Calculated properties

beryllium cadmium zinc telluride (BeCd2ZnTe4) in R3m, +3% biaxial strain parallel to (0001)
functional: PBE0+SOC
lowest ω_opt(Γ) (< 0 if imaginary): 28.56 1/cm